Computed values

non-crystalline In-Ga oxide of metal composition In:Ga = 2:1, Ga atom (bonded to 6 O; to 5 O without the defect; 2.58 Å from the defect) at an O vacancy holding two H (charge +2; as one H on metal and a hydroxyl; the missing O was bonded to 2 In and 1 Ga; nearest metals Ga at 1.9 Å, In at 2.2 Å, In at 2.2 Å, In at 3.4 Å and In at 3.7 Å) by LAK on r2SCAN geometries (remark: such values missed their lab check; a learned potential made the glass) -> ⁷¹Ga quadrupole coupling constant (C_Q) 24.9 MHz
clean Ge(100)-p(2×2) surface with asymmetric dimers, Sn atom (bonded to 4 N) of intact adsorbed Sn(NMe2)4, coverage 0.78 per nm² by HSE06 ΔSCF on r2SCAN+rVV10 geometries (remark: not checked against measurements; at best metastable, as a reacted form is lower; less sure, as electrons probably drifted into a level that the hole pulls down) -> ΔEB(Sn 3d5/2) relative to Sn bonded to 4 N in gas-phase TDMASn -0.39 eV
TiB2 (titanium boride) in #191, interstitial N, another low site, N next to 2 B and 3 Ti, 1.61 Å from the nearest ideal B site by r2SCAN+rVV10 on rescaled r2SCAN geometries (remark: not checked against measurements) -> energy above the r2SCAN most stable configuration, 2-fold B-coordinated N with host B shifted from its lattice positions, ZPE not included 0.06 eV
H2O adsorbed on Ru(0001) precovered with 1.3 cod per nm², 1.59 nm² cell, cod: 1,5-cyclooctadiene by rev-vdW-DF2 (remark: this method missed its lab check on clean surfaces) -> binding energy to the surface (negative if bound) -0.51 eV